Q: What does detailed balance with unit sticking on r2SCAN+rVV10//rev-vdW-DF2 give for Al(CH3CH(CH2)CH3)Br2 adsorbed on Al-terminated Al3Ta(110) (remark: the same calculation in rev-vdW-DF2 missed its lab check on binding energies)?
A: The log₁₀ of the desorption rate coefficient in s⁻¹ at 200 °C is -5.9, the log₁₀ of the desorption rate coefficient in s⁻¹ at 300 °C is -1.7 and the log₁₀ of the desorption rate coefficient in s⁻¹ at 400 °C is 1.2.

Q: What does detailed balance with unit sticking on optB88-vdW//rev-vdW-DF2 give for SiH2F2 surface species on an MoSi2(112) slab (tetragonal, Si-terminated) (remark: the same calculation in rev-vdW-DF2 missed its lab check on binding energies)?
A: The log₁₀ of the desorption rate coefficient in s⁻¹ at 200 °C is 12.3, the log₁₀ of the desorption rate coefficient in s⁻¹ at 300 °C is 12.7 and the log₁₀ of the desorption rate coefficient in s⁻¹ at 400 °C is 12.9.

Task: estimate the detailed balance with unit sticking on r2SCAN+rVV10//rev-vdW-DF2 result for CH2ICHO on Ru(0001) (remark: the same calculation in rev-vdW-DF2 missed its lab check on binding energies; some starts fell apart, so it may be short-lived).
Answer: log₁₀ of the desorption rate coefficient in s⁻¹ at 200 °C -7.6, log₁₀ of the desorption rate coefficient in s⁻¹ at 300 °C -3.1 and log₁₀ of the desorption rate coefficient in s⁻¹ at 400 °C 0.0

Task: estimate the detailed balance with unit sticking on RPBE//rev-vdW-DF2 result for Cl atom adsorbed on the Co/Si-terminated (110) surface of CoSi2 (remark: the same calculation in rev-vdW-DF2 missed its lab check on binding energies).
Answer: log₁₀ of the desorption rate coefficient in s⁻¹ at 200 °C -16.1, log₁₀ of the desorption rate coefficient in s⁻¹ at 300 °C -10.8 and log₁₀ of the desorption rate coefficient in s⁻¹ at 400 °C -7.1